DFT results

monoclinic Ag2Se2S [C2/m] by PET-OMat-S (machine-learned potential) → elastic Debye temperature 134.5 K
rhombohedral ScGaO3 [R3] by HSE06 → theoretical widest gap near the Fermi level 5.841 eV, theoretical gap between filled and empty levels 5.841 eV
orthorhombic SrPtO3 (110) surface [Cmcm], 12.2-Å-thick slab by HISS+SOC → ionization potential 6.24 eV
orthorhombic Nb6Ta4MoTi [Imm2] by r²SCAN → mean distance from Ta to its 8 nearest neighbours 2.851 Å
trigonal NbSnS3Se [P3m1], substitutional nitrogen on the sulfur site (N_S) (site 6 of 6), 1 in every 18 substituted by r2SCAN+D3(BJ) → lattice constant a 3.564 Å, lattice constant c 23.82 Å, mean distance from the doped site to its 3 nearest neighbours 2.010 Å, change in volume per atom -0.177 %
tetragonal In4AsSb3 [I-42m], neutral indium-on-antimony antisite defect (In_Sb) (site 2 of 2), relative to the pure elements, supercell of 32 atoms by SG4 (remark: doubtful: the k-mesh, or the interpolation on it, may be too coarse) → formation energy 0.99 eV
tetragonal Cs5HF4 [I4/m], neutral hydrogen self-interstitial (H_i), relative to the pure elements, supercell of 30 atoms by HSE06 (remark: doubtful: it includes the strain energy of another functional's geometry) → formation energy 1.48 eV
rhombohedral NaMnCl3 (sodium manganese trichloride) [R-3] by LDA (remark: doubtful) → hole mass (harmonic mean over directions) 3.853 m_e
hexagonal PtNi6Ge [P-6m2], neutral hydrogen interstitial defect (H_i), relative to the pure elements, supercell of 24 atoms by HSE06 (remark: doubtful: it includes the strain energy of another functional's geometry) → formation energy -0.03 eV
tetragonal NbOBr3 (niobium oxytribromide) [P-421m] by TASK → theoretical widest gap near the Fermi level 2.697 eV, theoretical gap between filled and empty levels 2.697 eV
LiAlP2S6 [C2/c], sheet, 2 layers by HSE06+D3 → ionization potential 7.10 eV
rhombohedral SrCo4O8 [R-3m], neutral missing oxygen atom (v_O) (site 2 of 2), relative to the pure elements, supercell of 26 atoms by PBEsol → formation energy 2.93 eV
Fe7Ir [I4/mmm], (100) surface, 10.1 Å film by r2SCAN+rVV10 (remark: doubtful: it includes the strain energy of another functional's geometry) → surface energy 2.85 J/m2
Zr5Al [P-62m] by rMS-RPBEl → volume 22.1 Å³/atom
Rb2NaMnF6, (100) film, about 12 Å thick by r²SCAN → largest spin moment on one atom 3.431 μB
tetragonal RaFAt (100) surface [P4/nmm], 9.6-Å-thick slab by r²SCAN → electron affinity 1.66 eV